Simulation summary

| crystal | space group | method | lowest zone-center optical phonon frequency (negative if imaginary) [cm⁻¹] |
|---|---|---|---|
| AgCl6Na2Rh | R3 | r²SCAN | 40.64 |